Calculated properties

ordered GaTe0.5Se0.5 (R3m), free-standing 2D crystal, 3 ML by DFT (LDA) (remark: doubtful) → E_vac − E_CBM 4.08 eV
Hf3Ti2MoN6 (Pm) by DFT (r2SCAN) → lattice parameter a 5.449 Å, lattice constant b 3.117 Å, c lattice constant 7.543 Å, lattice angle β of the conventional cell 90.04 degrees
Cu3Sn, film with its surfaces parallel to the (0001) planes, roughly 9 Å in thickness, outermost Sn sites occupied by Rh by DFT (PBE) (remark: doubtful) → DOS near EF (about ±0.2 eV) 0.349 states/eV per atom
HfSiC2(11-20) surface (R3m), 8.2 Å slab by HSE06@PBE → E_vac − E_VBM 4.18 eV
Ti5Si3C (P63/mcm), neutral antisite carbon on the silicon sublattice, 36-atom supercell by AM05 → DOS near EF (about ±0.4 eV) 0.542 states/eV per atom
BiSb3Se2Te4(010) surface (Cm), 4.2 Å slab by HSE06@PBE → calculated minimum direct energy gap 1.919 eV
ordered Al0.5In0.5GaS3 (R3), neutral missing sulfur atom (site 2 of 2), 30-atom supercell by HSE06@PBE → calculated widest gap in the density of states around EF 1.773 eV, calculated electronic gap between occupied and empty levels 1.773 eV
Si3GeSn2(100) surface (Imm2), 8.3 Å film with H-terminated surfaces by RPBE → E_vac − E_CBM 3.62 eV
ordered In0.5Ga0.25Al0.25N (I-42m), neutral missing nitrogen atom, 32-atom supercell by DFT (PBE) → mean outward relaxation of the nearest neighbours around the defect -0.005 Å, displacement d_max of the most displaced host atom 0.183 Å
ordered MoS0.25Se1.75 (Cm), neutral missing molybdenum atom (site 4 of 4), 24-atom cell, chemical potentials of the pure elements by PBE+D3(BJ) → E_form 5.03 eV
PbCdSSe (R3m) by optB86b-vdW → directional harmonic mean hole mass ⟨1/mh*⟩⁻¹ 0.474 m0
MoW2Te6, free-standing 2D crystal by RPBE → E_vac − E_CBM 3.44 eV
Al4Sb3As (P-43m) by DFT (PBE) → cell volume per atom 28.5 A^3/atom
ordered Ga0.5Al0.5N (P3m1), neutral gallium interstitial, 48-atom supercell by DFT (PBE) → displacement d_max of the most displaced host atom 1.880 Å
NiZnInSb(11-20) surface (P3m1), 6.4 Å slab by PET-OMat-S (machine-learned potential) → specific surface energy 0.72 J/m^2
Hf6CN5 (C2/m) by PET-OMat-S (machine-learned potential) → compression modulus 251 GPa
Ge2Si3C3Sn2 (Cm), neutral missing tin atom (4-fold site), 30-atom supercell by DFT (PBE) → DOS near EF (about ±0.4 eV) 0.279 states/eV per atom
HfSn2N4 (P21/m) by DFT (PBEsol) → E_form -0.41 eV/atom
Ag8O3F (P-3m1) by DFT (PBEsol) → calculated E_gap 0.00 eV
Ba2HfO4 (I4/mmm) by SevenNet-l3i5 (machine-learned potential) → E_form -3.16 eV/atom
BiSb3Se3Te3 (P1), substitutional arsenic impurity at the antimony site (next to 2 Se and 4 Te), 1 in every 9 substituted by PBEsol+D3 (remark: doubtful: it includes the strain energy of another functional's geometry) → substitutional energy 0.49 eV
TiNb2MoN4 (P2/m), neutral hydrogen in an interstitial position, 32-atom supercell by vdW-DF-C09 → DOS near EF (about ±0.4 eV) 0.325 states/eV per atom
ordered Ge0.7Si0.3 (Cm), neutral antisite germanium on the silicon sublattice (site 2 of 3), 30-atom supercell by DFT (PBEsol) → mean outward relaxation of the nearest neighbours around the defect 0.039 Å, displacement d_max of the most displaced host atom 0.042 Å
Ni2B (I4/mcm), (100) surface, 9.8 Å film by WC → DOS near EF (about ±0.2 eV) 0.711 states/eV per atom
hexagonal Na3Bi(0001) surface (P63/mmc), 14.4 Å slab by DFT (LDA) → E_vac − E_VBM 2.59 eV
wurtzite GaAs(10-10) surface, 13.9 Å slab by PET-OMAD-S (machine-learned potential) → specific surface energy 0.57 J/m^2; vs lab value: GaAs (F-43m): surface energy 0.87 J/m² ((110) face, fracture energy, fracture experiments)
PtSSe (P21/m), free-standing 2D crystal, 1L by DFT (r2SCAN) → E_vac − E_VBM 6.17 eV
GeC (Imm2), neutral C vacancy (site 1 of 3), 30-atom cell by DFT (r2SCAN) → mean outward relaxation of the nearest neighbours around the defect 0.212 Å, displacement d_max of the most displaced host atom 1.625 Å
hieratite (K2SiF6), (110) surface plane, 11.7 Å slab by DFT (PBE) → specific surface energy 0.17 J/m^2
NaNbSe2 (P63/mmc), (11-20) surface, 7.0 Å film by DFT (PBEsol) → specific surface energy 1.09 J/m^2
CuZn2As2O8 (P-1), (001) surface, 12.6 Å film by r2SCAN+D3(BJ) → magnetic moment per atom 0.08 μ_B/atom
MgZnHf2O6 (R3), neutral Hf vacancy (site 1 of 2), 40-atom cell by DFT (PBE) → mean outward relaxation of the nearest neighbours around the defect 0.238 Å, displacement d_max of the most displaced host atom 0.387 Å